Computed values

Ge2SiC (P-6m2), at 4 GPa by hybrid DFT (HSE06) → calculated band gap 0.0 eV
CSiO4 (I41md), -2.4% uniaxial strain along [110] by PET-OMat-S (machine-learned potential) → energy relative to the unstrained cell 1.906 meV/atom, uniaxial stress, positive in tension -2.502 GPa